Relaxed structures from a DFT study of the aqueous cleavage of the In-As bond of In(OH)2(H2O)-AsH2 (a cluster model of InAs) by HF; no further explicit waters

They can include metastable forms and fragments. Learned potentials proposed many of the starting structures.

The reactants' complex (1 As, 1 F, 7 H, 1 In and 3 O atoms, singlet), relaxed in B3LYP-D4 in a continuum of water:
13
pbc="F F F"
O 1.563 0.428 -0.325
In -0.312 -0.77 0.045
O -0.313 -1.724 -1.776
O -1.38 1.076 -0.684
As -0.811 -1.308 2.518
F 0.561 2.55 -1.119
H 2.074 0.562 0.49
H -0.484 -2.67 -1.653
H -1.885 0.907 -1.497
H -0.657 1.772 -0.922
H 0.458 -2.151 2.621
H -0.082 -0.036 2.948
H 1.266 1.363 -0.647

The products' complex (1 As, 1 F, 7 H, 1 In and 3 O atoms, singlet), relaxed in B3LYP-D4 in a continuum of water:
13
pbc="F F F"
O 0.19 -1.885 1.039
In 1.322 -0.194 1.054
O 2.506 0.437 2.579
O -0.192 1.414 0.799
As -1.67 -0.041 -1.821
F 2.353 0.104 -0.677
H -0.396 -1.85 0.265
H 2.173 0.078 3.417
H -0.758 1.192 0.018
H -1.049 0.057 -3.206
H -3.102 -0.047 -2.331
H -1.563 -1.557 -1.754
H 0.185 2.294 0.619

An intermediate (1 As, 1 F, 7 H, 1 In and 3 O atoms, singlet), relaxed in B3LYP-D4 in a continuum of water:
13
pbc="F F F"
O 1.627 0.019 0.298
In 0.003 0.304 -0.991
O -1.416 0.686 0.748
O 0.379 0.19 2.637
As -1.109 -1.112 -2.843
F 0.261 2.338 -1.253
H 2.049 -0.837 0.126
H -2.17 0.074 0.776
H 0.988 0.105 1.845
H -0.89 0.53 1.588
H 0.074 -0.871 -3.779
H -0.49 -2.39 -2.281
H 0.694 0.964 3.129

An intermediate (1 As, 1 F, 7 H, 1 In and 3 O atoms, singlet), relaxed in B3LYP-D4 in a continuum of water:
13
pbc="F F F"
O -0.469 1.936 1.748
In 0.426 0.834 0.255
O 2.227 1.766 -0.097
O -0.762 0.882 -1.501
As 0.558 -1.769 0.701
F -2.37 -0.857 -1.659
H -1.262 1.472 2.058
H 2.747 1.246 -0.729
H -1.192 1.744 -1.609
H 0.732 -2.611 -0.525
H -0.651 -2.363 1.356
H 1.681 -2.214 1.586
H -1.663 -0.067 -1.585

An intermediate (1 As, 1 F, 7 H, 1 In and 3 O atoms, singlet), relaxed in B3LYP-D4 in a continuum of water:
13
pbc="F F F"
O -0.088 -0.16 -2.351
In -0.001 0.258 0.041
O -1.931 -0.489 0.235
O -0.387 0.975 2.313
As 2.418 -0.584 0.422
F -0.335 2.231 -0.517
H 0.169 -1.075 -2.554
H 0.282 1.607 2.622
H -1.238 1.43 2.428
H -2.18 -0.944 -0.583
H 1.945 -1.633 1.425
H 2.321 -1.56 -0.748
H -0.975 -0.056 -2.733

An intermediate (1 As, 1 F, 7 H, 1 In and 3 O atoms, singlet), relaxed in B3LYP-D4 in a continuum of water:
13
pbc="F F F"
O 1.085 1.787 0.108
In -0.624 0.88 -0.627
O -2.317 1.89 -0.044
O 2.648 -0.209 1.049
As -0.566 -1.721 -0.197
F -0.446 1.078 -2.665
H 0.845 2.426 0.798
H -3.081 1.293 -0.09
H 2.027 -0.935 1.211
H 0.302 -2.495 -1.139
H -1.891 -2.414 -0.289
H -0.057 -2.117 1.155
H 2.074 0.538 0.729

An intermediate (1 As, 1 F, 7 H, 1 In and 3 O atoms, singlet), relaxed in B3LYP-D4 in a continuum of water:
13
pbc="F F F"
O -0.925 1.761 1.471
In -0.677 0.507 -0.156
O -0.507 1.195 -2.101
O 1.56 1.389 -0.027
As 0.363 -1.912 0.327
F -2.657 -0.193 -0.274
H -1.825 1.653 1.812
H -1.297 0.924 -2.594
H 2.166 0.954 -0.649
H -0.009 -2.992 -0.647
H -0.011 -2.535 1.64
H 1.86 -2.006 0.35
H 1.959 1.253 0.848

An intermediate (1 As, 1 F, 7 H, 1 In and 3 O atoms, singlet), relaxed in B3LYP-D4 in a continuum of water:
13
pbc="F F F"
O -1.489 -2.456 0.717
In -0.152 -1.3 -0.372
O 1.597 -2.407 -0.203
O 0.32 2.339 0.859
As -0.607 0.372 -2.295
F 0.355 0.048 1.474
H 0.361 1.084 1.215
H 1.478 -3.089 0.476
H 1.194 2.755 0.955
H 0.125 2.351 -0.097
H 0.666 1.152 -1.971
H -1.464 1.246 -1.38
H -2.383 -2.095 0.623
